At the PET-MAD-S 1.6 (machine-learned potential) level, MgZnO2 in R3m (+1% biaxial strain in the (0001) plane) shows a mean atomic volume of 12 Å³/atom.